{"formula": "triclinic Pt2Au2Cu3", "sg": "P-1", "case": "(100) face, slab thickness = 8.1 Å", "xc": "PBEsol", "density of states within about 0.2 eV of the Fermi level [states/eV per atom]": 0.555}
{"formula": "orthorhombic HfGa2", "sg": "Cmmm", "case": "(100) face, slab thickness = 7.9 Å", "xc": "PBEsol", "density of states within about 0.2 eV of the Fermi level [states/eV per atom]": 0.573}
{"formula": "tetragonal La2Rh2In", "sg": "P4/mbm", "xc": "MS-B86bl", "remark": "doubtful", "density of states within about 0.2 eV of the Fermi level [states/eV per atom]": 0.570}
{"formula": "Tb2Pd2In", "sg": "P4/mbm", "case": "(100) surface, 3.8 Å film", "xc": "r2SCAN", "remark": "doubtful: the cell isn't fully relaxed", "density of states within about 0.2 eV of the Fermi level [states/eV per atom]": 1.490, "spin polarisation near the Fermi level [%]": -53.80, "largest spin moment on one atom [μB]": 5.895}
{"formula": "YMnSiN", "case": "(100) film, slab thickness of about 7 Å, indexed in the ordered cell, Mn atoms nearest the surface replaced with Ni", "xc": "r2SCAN", "density of states within about 0.2 eV of the Fermi level [states/eV per atom]": 0.316, "spin polarisation near the Fermi level [%]": -23.45, "largest spin moment on one atom [μB]": 2.208}
{"formula": "Ni4Zn", "case": "(110) film, ≈12-Å-thick layer, film plane {210} in the underlying cubic frame, outermost Ni exchanged for Co", "xc": "HSE06", "density of states within about 0.2 eV of the Fermi level [states/eV per atom]": 0.244, "spin polarisation near the Fermi level [%]": 3.09, "largest spin moment on one atom [μB]": 2.356}
{"formula": "trigonal AuPd2InSn2", "sg": "P-3m1", "xc": "r²SCAN+SOC", "density of states within about 0.2 eV of the Fermi level [states/eV per atom]": 0.388}
{"formula": "tetragonal MoNi2Al", "sg": "P4/mmm", "case": "(110) face, slab thickness = 5.7 Å", "xc": "WC", "density of states within about 0.2 eV of the Fermi level [states/eV per atom]": 0.814}
{"formula": "tetragonal CaCu4Zn4", "sg": "I4/m", "case": "(101) face, slab thickness = 7.6 Å", "xc": "WC", "remark": "doubtful", "density of states within about 0.2 eV of the Fermi level [states/eV per atom]": 0.429}
{"formula": "Ti2TaSb", "sg": "P4/mmm", "xc": "SOGGA", "density of states within about 0.2 eV of the Fermi level [states/eV per atom]": 0.753, "mean Fermi velocity [10⁵ m/s]": 3.303}
{"formula": "tetragonal YScRuAg", "sg": "P4mm", "xc": "PBEsol", "density of states within about 0.2 eV of the Fermi level [states/eV per atom]": 0.612, "shear modulus (Hill average) [GPa]": 40.87, "Young's modulus (Hill average) [GPa]": 108.0, "elastic constant C11 [GPa]": 181.7, "elastic constant C12 [GPa]": 59.63, "elastic constant C13 [GPa]": 75.38}
{"formula": "orthorhombic Ti2TaSi6", "sg": "C222", "case": "(001) face, slab thickness = 13.1 Å", "xc": "r2SCAN", "density of states within about 0.2 eV of the Fermi level [states/eV per atom]": 0.496}
{"formula": "La2Pd3Zn6", "sg": "P-62m", "case": "(10-10) surface, 13.2 Å film", "xc": "r2SCAN", "remark": "doubtful", "density of states within about 0.2 eV of the Fermi level [states/eV per atom]": 0.473}
{"formula": "orthorhombic Hf3NiGe2", "sg": "Pnma", "case": "(100) face, slab thickness = 15.9 Å", "xc": "HSE06", "density of states within about 0.2 eV of the Fermi level [states/eV per atom]": 0.400}
{"formula": "TiNiCu2", "case": "(001) film, ~10 Å thick ({001} of the parent tetragonal lattice), outermost Cu replaced by Al", "xc": "vdW-DF-cx", "density of states within about 0.2 eV of the Fermi level [states/eV per atom]": 0.480}
{"formula": "rhombohedral Ti4TaRu3Cu2", "sg": "R3m", "case": "(11-20) face, slab thickness = 6.5 Å", "xc": "PBEsol", "density of states within about 0.2 eV of the Fermi level [states/eV per atom]": 0.912}
{"formula": "ThOsSi3", "sg": "I4mm", "xc": "r2SCAN", "density of states within about 0.2 eV of the Fermi level [states/eV per atom]": 0.321}
{"formula": "PdNiSn4", "sg": "P4/mmm", "case": "(101) surface, 7.3 Å film", "xc": "HSE06", "density of states within about 0.2 eV of the Fermi level [states/eV per atom]": 0.373}
{"formula": "rhombohedral TaMo6", "sg": "R-3m", "case": "(10-11) face, slab thickness = 7.6 Å", "xc": "LDA", "density of states within about 0.2 eV of the Fermi level [states/eV per atom]": 0.949}
{"formula": "orthorhombic TaNb2Ru5", "sg": "Pbam", "case": "(100) face, slab thickness = 8.1 Å", "xc": "r2SCAN", "density of states within about 0.2 eV of the Fermi level [states/eV per atom]": 0.751}
{"formula": "CrFe2Rh", "sg": "I4/mmm", "xc": "PBEsol", "remark": "doubtful", "density of states within about 0.2 eV of the Fermi level [states/eV per atom]": 1.250, "mean Fermi velocity [10⁵ m/s]": 2.656, "spin polarisation near the Fermi level [%]": -4.66, "shear modulus (Hill average) [GPa]": 114.0, "Young's modulus (Hill average) [GPa]": 263.9, "elastic constant C11 [GPa]": 206.7}
{"formula": "hexagonal La3MnGa3Ge2", "sg": "P-62m", "case": "(10-10) face, slab thickness = 6.2 Å", "xc": "HSE06", "remark": "not the ground state", "density of states within about 0.2 eV of the Fermi level [states/eV per atom]": 0.329, "spin polarisation near the Fermi level [%]": -20.59, "largest spin moment on one atom [μB]": 4.077}
{"formula": "tetragonal AuAg5", "sg": "P4/mmm", "case": "(110) face, slab thickness = 6.1 Å", "xc": "TM", "density of states within about 0.2 eV of the Fermi level [states/eV per atom]": 0.327}
{"formula": "Y2Cu2GeSn", "sg": "P3m1", "case": "(11-20) surface, 8.7 Å film", "xc": "LDA", "remark": "doubtful", "density of states within about 0.2 eV of the Fermi level [states/eV per atom]": 0.364}
{"formula": "tetragonal Ag2CuSnSe4", "sg": "I-42m", "case": "(100) face, slab thickness = 8.5 Å", "xc": "LDA", "density of states within about 0.2 eV of the Fermi level [states/eV per atom]": 0.488}
{"formula": "RuPtP", "sg": "F-43m", "xc": "HSE06", "density of states within about 0.2 eV of the Fermi level [states/eV per atom]": 0.267, "mean Fermi velocity [10⁵ m/s]": 10.72}
{"formula": "Zr3Fe", "sg": "Cmcm", "xc": "r2SCAN", "density of states within about 0.2 eV of the Fermi level [states/eV per atom]": 1.101}
{"formula": "LaRuNiAs2", "sg": "P4/nmm", "case": "(100) surface, 4.2 Å film", "xc": "PBEsol", "density of states within about 0.2 eV of the Fermi level [states/eV per atom]": 0.922}
{"formula": "tetragonal Ta5Nb4Ru", "sg": "P4/mmm", "case": "(101) face, slab thickness = 9.5 Å", "xc": "r2SCAN", "density of states within about 0.2 eV of the Fermi level [states/eV per atom]": 0.945}
{"formula": "cubic CaZnSn", "sg": "F-43m", "case": "(110) face, slab thickness = 9.3 Å", "xc": "PBEsol", "remark": "doubtful", "density of states within about 0.2 eV of the Fermi level [states/eV per atom]": 0.180}
{"formula": "Mn3Co2", "case": "(001) film, film thickness ca. 9 Å, Miller–Bravais indices {11-21} in the hexagonal parent, Fe substitution at the outermost Co positions", "xc": "PBEsol", "remark": "doubtful", "density of states within about 0.2 eV of the Fermi level [states/eV per atom]": 1.295, "spin polarisation near the Fermi level [%]": 0.43, "largest spin moment on one atom [μB]": 2.836}
{"formula": "TaSn3S2Se6", "sg": "P2/m", "case": "sheet, 2 layers", "xc": "rVV10", "density of states within about 0.2 eV of the Fermi level [states/eV per atom]": 0.189}